With DFT-LDA, we obtain for a two-dimensional crystal of Se2 Te2 V1 Zr1 a net moment of 0.19 μB per atom.
With B3PW91, we obtain for Ge4 Si3 Sn1 (space group P-43m) ((111)-plane biaxial strain: -2.25%) a theoretical band gap of 1.17 eV.
Calculations on Ge5 Si1 (space group P3m1) ((11-20)-plane biaxial strain: +2.25%) with GGA-PBE yield a theoretical band gap of 0.00 eV.
Calculations on Hg5 S5 Se1 Zn1 (space group P2) with PET-OMAD-S (machine-learned potential) yield a volume of 24.7 Å³ per atom.
Calculations on As1 In4 P2 Sb1 (space group P-4m2) (pressure: 8 GPa) with GGA-PBE yield a volume of 26.0 Å³ per atom.
Calculations on H2CoO2 (space group P-3m1) (-1% biaxial strain in the (0001) plane) with rev-vdW-DF2 yield a net moment of 0.60 μB per atom.
Calculations on Al2 B3 In1 N6 (space group P3m1) with GGA-PBEsol yield a mean electron mass of 0.88 electron masses.
With r²SCAN+D3(BJ), we obtain for ReO3-type aluminum fluoride ((001)-plane biaxial strain: +2%) an energy relative to the unstrained cell of 8.903 meV/atom and a mean in-plane stress, positive in tension of 6.144 GPa.